Simulation summary

At the r²SCAN level, KIr2Cd3In6 (P6/mmm) shows a computed band gap of 0.00 eV.
At the r²SCAN+rVV10 level, Cs2WBr6 (Fm-3m) shows a largest atomic moment of 1.29 μB and a magnetisation of 0.00 T.
At the GGA-PBEsol level, OsGe4P4 (P1) (compare: mixture) shows a band gap in PBEsol of 1.01 eV.
According to r²SCAN, TlCuMn3S4 (Cmme) has a volume of 23.4 Å³/atom.
According to HSE, GaAlAs2 (Pna21) has a computed band gap of 1.95 eV.
At the r²SCAN level, NbMn (Pm-3m) shows a net moment of 0.00 μB/atom.
At the r²SCAN level, Cu2CdS2 (C222) shows a computed least direct gap of 1.20 eV.
According to r²SCAN, BaGd2PtO5 (P4/mbm) has a density of 9.31 g/cm³, an energy above competing phases of -16 meV/atom and a cohesive energy of 6.23 eV/atom.
According to r²SCAN+U, with Eu²⁺ and U = 5 eV, Eu2HOBr (Cmme) has a band gap with the 4f electrons by r2SCAN+U of 1.57 eV.
At the GGA-PBEsol level, Pb2HgF6 (P21/c) shows a net moment of 0.00 μB/atom.
At the r²SCAN with spin-orbit coupling level, BiTeBr (P3m1) shows a spin splitting at the valence edge in r2SCAN of 166 meV, a Rashba coefficient of the valence edge in r2SCAN of 2.04 eV Å, a share of the valence edge's spins on one axis in r2SCAN of 50 %, an overall share of the valence edge's spins on one axis in r2SCAN of 50 % and a spin splitting at the conduction edge in r2SCAN of 131 meV.
According to HSE, Ni2PdCl6 (P-3m1) has a computed least direct gap of 3.39 eV and a density of 3.34 g/cm³.
At the r²SCAN level, Li2Ag2SiTe4 (Ccce) shows a density of 4.81 g/cm³ and a cohesive energy of 2.97 eV/atom.
According to r²SCAN+U, GaMo2O6 (Pc) has a largest atomic moment of 1.07 μB and a magnetisation of 0.00 T.
At the r²SCAN+U level, Ca4Mn3O7 (R-3m) shows an energy of formation of -2.70 eV/atom.
According to r²SCAN+U, Ba2HfMoO6 (I4/mmm) has a net moment of 0.00 μB/atom.